Calculated properties

| formula | method | remark | reaction energy (each species adsorbed separately) [eV] |
|---|---|---|---|
| Al(CH3)2ClF* → Al(CH3)2F* + Cl* over the clean Al-terminated D023-ZrAl3(110) surface | optB88-vdW//rev-vdW-DF2 | this method puts whole depositions too far uphill | 0.01 |